DFT-PBEsol run on BaSrRu2O6 [Imm2] finished: density of states within about 0.4 eV of the Fermi energy = 0.566 states/eV per atom, DOS spin polarization near EF = -6.33 %, maximum site-projected spin moment = 1.145 μ_B, ΔE_mix vs. Imma SrRuO3 and Imma BaRuO3 = 10.13 meV atom⁻¹
DFT (r2SCAN) run on W2B3 [Imm2], neutral vacant W site (Va_W) (8-fold site), supercell size: 25 atoms finished: density of states within about 0.4 eV of the Fermi energy = 0.232 states/eV per atom
r²SCAN+rVV10 run on Hf2TaCo4Ge2Si2 [Imm2] finished: density of states within about 0.4 eV of the Fermi energy = 0.553 states/eV per atom
r²SCAN+rVV10 run on La2CoPdC [P4/mmm], Zn substituting for Pd, 1 in 6 finished: density of states within about 0.4 eV of the Fermi energy = 0.513 states/eV per atom